Simulation summary

Calculations on HfTeSe4 [P2/m] with r2SCAN+D3(BJ) (remark: doubtful) yield a hole effective mass mh* harmonically averaged over directions of 0.286 m_0. Calculations on Zr2PbC [P63/mmc] with r²SCAN yield a volume per atom of 18.7 Å^3/atom. Calculations on sulfur on the oxygen site (S_O) in 3R-YCuO2 (1 in 26) with HSE yield an energy of substitution of 2.79 eV. With r²SCAN, we obtain for molybdenum on the tungsten site (Mo_W) (site 1 of 3) in TaW3S5Se3 [P3m1] (1 in 9) a density of states N(E) averaged over approximately EF ± 0.4 eV of 0.181 states/eV per atom. Calculations on a neutral Zn-on-Sc antisite in Ca3Sc3ZnS8 [R-3m] (60-atom cell, from the pure elements) with DFT-LDA (remark: doubtful: it includes the strain energy of another functional's geometry) yield a ΔEf of 3.62 eV. Calculations on a Cd2HgTe3(110) slab [Cmc21] (13.8 Å film) with r²SCAN yield a specific surface energy of 0.17 J m-2. Calculations on Al2PAs [R-3m] with SCAN+rVV10 (remark: doubtful: it includes the strain energy of another functional's geometry) yield an E_f of -0.32 eV/atom. With HSE, we obtain for a BaAg5Zn2(010) slab [Immm] (3.8 Å film) a WF of 3.82 eV.